{"formula": "BaSrScNbO6", "sg": "P4/nmm", "xc": "MACE-MPA-0 (machine-learned potential)", "formation energy [eV/atom]": -3.17}
{"formula": "CuPt-ordered Ga2PAs", "xc": "PBE", "formation energy [eV/atom]": -0.37}
{"formula": "LiOH", "sg": "#129", "xc": "SevenNet-l3i5+D3(BJ) (machine-learned potential)", "formation energy [eV/atom]": -1.60, "expt.": "formation enthalpy = -487.6 kJ/mol (SnO type, 298 K)"}
{"formula": "Sc3B5As7P", "sg": "#6", "xc": "PBEsol", "formation energy [eV/atom]": -0.24}
{"formula": "FeGa intermetallic", "sg": "#221", "xc": "PBEsol", "formation energy [eV/atom]": -0.12}
{"formula": "MoSn2 intermetallic", "sg": "#180", "xc": "MACE-MPA-0 (machine-learned potential)", "formation energy [eV/atom]": 0.22}
{"formula": "SiGe5N8", "sg": "#6", "xc": "PET-OMat-S+D3(BJ) (machine-learned potential)", "formation energy [eV/atom]": -0.37}
{"formula": "TiPdSi2 (titanium palladium silicide)", "sg": "#31", "xc": "PET-OMat-S (machine-learned potential)", "formation energy [eV/atom]": -0.52}
{"formula": "RuNi intermetallic", "sg": "#166", "xc": "PBE", "remark": "doubtful: it includes the strain energy of another functional's geometry", "formation energy [eV/atom]": 0.19}
{"formula": "RuAsP", "sg": "#31", "xc": "r2SCAN", "remark": "doubtful: it includes the strain energy of another functional's geometry", "formation energy [eV/atom]": -0.56}
{"formula": "CaHBr", "sg": "#129", "case": "2D form, 1L", "xc": "MACE-MPA-0 (machine-learned potential)", "remark": "doubtful: it includes the strain energy of another functional's geometry", "formation energy [eV/atom]": -1.44}
{"formula": "WMo2Si6 (tungsten molybdenum silicide)", "sg": "#21", "xc": "optB88-vdW", "remark": "doubtful: it includes the strain energy of another functional's geometry", "formation energy [eV/atom]": -0.18}